First-principles data

Crystal; Symmetry; System; Method; Remark; Result
baddeleyite-type HfO2; -; Ru(Hf) defect, lowest-energy configuration for each charge state; HSE06; "the supercell may bias an open shell's anisotropy; not checked against measurements"; "hydrostatic strain-induced shift in formation energy for charge state q = +1 at ΔV/V = -1.5%, with E_F at the valence band maximum -57 meV; hydrostatic strain-induced shift in formation energy for charge state q = +1 at ΔV/V = +1.5%, with E_F at the valence band maximum 40 meV; formation energy at -2% (001) biaxial strain relative to the unstrained crystal, charge state +1, Fermi level at the valence band maximum -384 meV; formation energy at +2% (001) biaxial strain relative to the unstrained crystal, charge state +1, Fermi level at the valence band maximum 250 meV; strain-induced shift in formation energy for charge state q = +1 with E_F at the valence band maximum, uniaxial stress along [100], ε = -1% -50 meV; strain-induced shift in formation energy for charge state q = +1 with E_F at the valence band maximum, uniaxial stress along [100], ε = +1% 48 meV"
beta-Ga2O3; C2/m; vacancy of O, in its lowest form at each charge; HSE06; not checked against measurements; "hydrostatic strain-induced shift in formation energy for charge state q = +2 at ΔV/V = -1.5%, with E_F at the valence band maximum 87 meV; hydrostatic strain-induced shift in formation energy for charge state q = +2 at ΔV/V = +1.5%, with E_F at the valence band maximum -96 meV; formation energy at -2% (001) biaxial strain relative to the unstrained crystal, charge state +2, Fermi level at the valence band maximum 24 meV; formation energy at +2% (001) biaxial strain relative to the unstrained crystal, charge state +2, Fermi level at the valence band maximum 63 meV; strain-induced shift in formation energy for charge state q = +2 with E_F at the valence band maximum, uniaxial stress along [100], ε = -1% -13 meV; strain-induced shift in formation energy for charge state q = +2 with E_F at the valence band maximum, uniaxial stress along [100], ε = +1% 9 meV"
4H-SiC; -; F(i)-B(Si) complex, lowest-energy configuration for each charge state; HSE06; "the pair may not be bound; not checked against measurements"; "hydrostatic strain-induced shift in formation energy for charge state q = -2 at ΔV/V = -1.5%, with E_F at the valence band maximum 68 meV; hydrostatic strain-induced shift in formation energy for charge state q = -2 at ΔV/V = +1.5%, with E_F at the valence band maximum -69 meV; formation energy at -2% (001) biaxial strain relative to the unstrained crystal, charge state -2, Fermi level at the valence band maximum -35 meV; formation energy at +2% (001) biaxial strain relative to the unstrained crystal, charge state -2, Fermi level at the valence band maximum -353 meV; ΔE_form (-1% strain, uniaxial stress ∥ [100], q = -2, E_F at VBM, most stable orientation) -109 meV; ΔE_form (+1% strain, uniaxial stress ∥ [100], q = -2, E_F at VBM, most stable orientation) -105 meV"
diamond cubic Si; -; Y(Si) defect, lowest-energy configuration for each charge state; HSE06; -; "hydrostatic strain-induced shift in formation energy for charge state q = -1 at ΔV/V = -1.5%, with E_F at the valence band maximum 84 meV; hydrostatic strain-induced shift in formation energy for charge state q = -1 at ΔV/V = +1.5%, with E_F at the valence band maximum -90 meV; E_f(ε) − E_f(0) for charge state q = -1 with E_F at the VBM, biaxial strain ε = -2% in the (001) plane, most favorable orientation -16 meV; E_f(ε) − E_f(0) for charge state q = -1 with E_F at the VBM, biaxial strain ε = +2% in the (001) plane, most favorable orientation -376 meV; ΔE_form (-1% strain, uniaxial stress ∥ [110], q = -1, E_F at VBM, most stable orientation) -60 meV; ΔE_form (+1% strain, uniaxial stress ∥ [110], q = -1, E_F at VBM, most stable orientation) -93 meV"
low quartz (SiO2); -; Be(Si) defect, lowest-energy configuration for each charge state; HSE06; "the spin is unsure; depends on the cell's size; not checked against measurements"; "change in defect formation energy at -1.5% volumetric strain under hydrostatic deformation, charge state 0 26 meV; change in defect formation energy at +1.5% volumetric strain under hydrostatic deformation, charge state 0 -24 meV; ΔE_form (-2% biaxial strain, (001) plane, q = 0) 160 meV; ΔE_form (+2% biaxial strain, (001) plane, q = 0) -152 meV; ΔE_form (-1% strain, uniaxial stress ∥ [100], q = 0, most stable orientation) -8 meV; ΔE_form (+1% strain, uniaxial stress ∥ [100], q = 0, most stable orientation) -70 meV"
ZnGaInO4; #10; Zn(Ga)-Si(Ga) complex, ordered-cation model, ground-state structure for each q; HSE06; not checked against measurements; "change in defect formation energy at -1.5% volumetric strain under hydrostatic deformation, charge state 0 4 meV; change in defect formation energy at +1.5% volumetric strain under hydrostatic deformation, charge state 0 -12 meV; ΔE_form (-2% biaxial strain, (001) plane, q = 0) -177 meV; ΔE_form (+2% biaxial strain, (001) plane, q = 0) 122 meV; formation energy change ΔE_form of the defect in charge state 0 (uniaxial stress ∥ [100], -1% strain) -35 meV; formation energy change ΔE_form of the defect in charge state 0 (uniaxial stress ∥ [100], +1% strain) 33 meV"
α-Al2O3; -; Ir(Al) defect, lowest-energy configuration for each charge state; HSE06; "the supercell may bias an open shell's anisotropy; not checked against measurements"; "hydrostatic strain-induced shift in formation energy for charge state q = +2 at ΔV/V = -1.5%, with E_F at the valence band maximum 197 meV; hydrostatic strain-induced shift in formation energy for charge state q = +2 at ΔV/V = +1.5%, with E_F at the valence band maximum -189 meV; formation energy at -2% (001) biaxial strain relative to the unstrained crystal, charge state +2, Fermi level at the valence band maximum 507 meV; formation energy at +2% (001) biaxial strain relative to the unstrained crystal, charge state +2, Fermi level at the valence band maximum -77 meV; ΔE_form (-1% strain, uniaxial stress ∥ [100], q = +2, E_F at VBM, most stable orientation) 66 meV; ΔE_form (+1% strain, uniaxial stress ∥ [100], q = +2, E_F at VBM, most stable orientation) -27 meV"
monoclinic ZrO2; -; Ir(Zr) defect, lowest-energy configuration for each charge state; HSE06; "the spin is unsure; the supercell may bias an open shell's anisotropy; not checked against measurements"; "hydrostatic strain-induced shift in formation energy for charge state q = +1 at ΔV/V = -1.5%, with E_F at the valence band maximum -23 meV; hydrostatic strain-induced shift in formation energy for charge state q = +1 at ΔV/V = +1.5%, with E_F at the valence band maximum 12 meV; formation energy at -2% (001) biaxial strain relative to the unstrained crystal, charge state +1, Fermi level at the valence band maximum -398 meV; formation energy at +2% (001) biaxial strain relative to the unstrained crystal, charge state +1, Fermi level at the valence band maximum 236 meV; strain-induced shift in formation energy for charge state q = +1 with E_F at the valence band maximum, uniaxial stress along [100], ε = -1% -43 meV; strain-induced shift in formation energy for charge state q = +1 with E_F at the valence band maximum, uniaxial stress along [100], ε = +1% 42 meV"
wurtzite GaN; #186; Ca(Ga) defect, lowest-energy configuration for each charge state; HSE06; not checked against measurements; "hydrostatic strain-induced shift in formation energy for charge state q = -1 at ΔV/V = -1.5%, with E_F at the valence band maximum 211 meV; hydrostatic strain-induced shift in formation energy for charge state q = -1 at ΔV/V = +1.5%, with E_F at the valence band maximum -208 meV; formation energy at -2% (001) biaxial strain relative to the unstrained crystal, charge state -1, Fermi level at the valence band maximum 409 meV; formation energy at +2% (001) biaxial strain relative to the unstrained crystal, charge state -1, Fermi level at the valence band maximum -590 meV; ΔE_form (-1% strain, uniaxial stress ∥ [100], q = -1, E_F at VBM, most stable orientation) 34 meV; ΔE_form (+1% strain, uniaxial stress ∥ [100], q = -1, E_F at VBM, most stable orientation) -113 meV"